{"compound": "Si(111), with one OH on each top Si atom", "system": "band of the Si-O stretch of OH bonded to Si (mixed with the motion of the slab's own bonds; the lower in wavenumber of 2 such; 7 modes per cell) at the reacting site before the step O-H* + HfCl4 → O-HfCl3* + HCl, 1.2 nm² cell", "method": "DFT (PBEsol)", "remark": "not checked against measurements; an idealized termination", "infrared intensity I⊥ (per cell, field perpendicular to the surface plane) [km/mol]": 0.5}